First-principles data

Within r²SCAN, Ta-site Be in amorphous TaN (site-averaged) (remark: a learned potential made the glass) is found to have a Be magmom of 0.0 μ_B and a first-neighbour distance of the Be atom of 1.65 Å.